formula	space group	method	theoretical density [g/cc]	E_compound − E_competing phases [meV atom⁻¹]	energy of cohesion [eV per atom]	DOS at EF [per eV per atom]
beta-BaZn2As2	I4/mmm	r²SCAN+rVV10	6.13	27	3.16	0.01